Simulation summary

* reaction Ru(cyclo[CCHCHCHCH])(Cp)* → Ru(Cp)* + cyclo[CCHCHCHCH]* on Ru(10-11): harmonic transition-state theory on RPBE//rev-vdW-DF2 (remark: an adsorbate's ring lies on the surface, and has nearly left its metal) log₁₀ of the forward rate constant k_f (s⁻¹) at 200 °C 6.2, log₁₀ of the forward rate constant k_f (s⁻¹) at 300 °C 7.4, log₁₀ of the forward rate constant k_f (s⁻¹) at 400 °C 8.2
* splitting of surface-bound CH2CN into surface-bound CHCN and one hydrogen adatom on the nickel/silicon-terminated (010) face of NiSi (b the shortest axis, c the longest): harmonic transition-state theory on r2SCAN+rVV10//rev-vdW-DF2 (remark: the same calculation in rev-vdW-DF2 missed its lab check on barriers) log₁₀ of the forward rate constant k_f (s⁻¹) at 200 °C 2.2, log₁₀ of the forward rate constant k_f (s⁻¹) at 300 °C 4.2, log₁₀ of the forward rate constant k_f (s⁻¹) at 400 °C 5.7, log10 of the site-normalized backward rate constant in s⁻¹ at unit coverages, 300 °C 4.8
* reaction cyclo[CH2CHCHCHCHCH]* → C6H6* + H* on Si/Ti-terminated C54-TiSi2(131) (axes a < b < c): harmonic transition-state theory on r2SCAN+rVV10//rev-vdW-DF2 (remark: the same calculation in rev-vdW-DF2 missed its lab check on barriers) log₁₀ of the forward rate constant k_f (s⁻¹) at 200 °C 5.4, log₁₀ of the forward rate constant k_f (s⁻¹) at 300 °C 6.9, log₁₀ of the forward rate constant k_f (s⁻¹) at 400 °C 7.9, log10 of the site-normalized backward rate constant in s⁻¹ at unit coverages, 300 °C 2.5
* reaction Ru(acac)2(CO)2* → Ru(acac)(CO)2* + acac* on Al-terminated RuAl(100) precovered with 1.9 acac per nm², 1.61 nm² cell, acac: acetylacetonate: harmonic transition-state theory on RPBE//rev-vdW-DF2 (remark: an adsorbed state may be short-lived; the barrier may be far too high, as the path may not begin at the reactant's lowest pose; may be too fast, as any rise to the separated fragments isn't counted) log₁₀ of the forward rate constant k_f (s⁻¹) at 200 °C 2.0, log₁₀ of the forward rate constant k_f (s⁻¹) at 300 °C 4.1, log₁₀ of the forward rate constant k_f (s⁻¹) at 400 °C 5.5
* *CH3N(C)CH2C(CH3)O → *CH3N(C)CH2C(CH2)O + *H over Ni(111): harmonic transition-state theory on RPBE//rev-vdW-DF2 log₁₀ of the forward rate constant k_f (s⁻¹) at 200 °C 8.5, log₁₀ of the forward rate constant k_f (s⁻¹) at 300 °C 9.3, log₁₀ of the forward rate constant k_f (s⁻¹) at 400 °C 9.9, log10 of the site-normalized backward rate constant in s⁻¹ at unit coverages, 300 °C 6.4
* reaction Ir(hfac)(CO)2* → Ir(CO)2* + hfac* on Ir(111) precovered with 5.0 O per nm², 1.61 nm² cell, hfac: hexafluoroacetylacetonate: harmonic transition-state theory on optB88-vdW//rev-vdW-DF2 (remark: the same calculation in rev-vdW-DF2 missed its lab check on clean surfaces' barriers; the barrier may be far too high, as the path may not begin at the reactant's lowest pose; DFT didn't follow the whole path; may be too fast, as any rise to the separated fragments isn't counted) log₁₀ of the forward rate constant k_f (s⁻¹) at 200 °C -3.2, log₁₀ of the forward rate constant k_f (s⁻¹) at 300 °C -0.5, log₁₀ of the forward rate constant k_f (s⁻¹) at 400 °C 1.5, log₁₀ of the reaction probability per gas-surface collision at 300 °C, without blocking by the layer 0.0
* SiH2I2(ads) → SiHI2(ads) + H(ads) on CoSi2(111) (Si termination, Co precoverage 5.4 nm⁻²), 1.12 nm² cell: harmonic transition-state theory on rev-vdW-DF2 (remark: this method missed its lab check on clean surfaces' barriers; an adsorbed state may be short-lived; it may split as it lands; no saddle was found on the path) log₁₀ of the forward rate constant k_f (s⁻¹) at 200 °C 13.0, log₁₀ of the forward rate constant k_f (s⁻¹) at 300 °C 13.1, log₁₀ of the forward rate constant k_f (s⁻¹) at 400 °C 13.1
* reaction Si2H6* + Br* → SiH3SiH2* + HBr* on Si-terminated Mo3Si(110) precovered with 7.4 Br per nm², 1.35 nm² cell: harmonic transition-state theory on optB88-vdW//rev-vdW-DF2 (remark: the same calculation in rev-vdW-DF2 missed its lab check on clean surfaces' barriers; the layer rearranges into a higher form than its reference, and a lower one may exist; the barrier may be too low, as DFT didn't follow the whole path) log10 of the forward rate constant in s⁻¹ at 200 °C, per site at unit coverages -3.5, log10 of the forward rate constant in s⁻¹ at 300 °C, per site at unit coverages -1.0, log10 of the forward rate constant in s⁻¹ at 400 °C, per site at unit coverages 0.8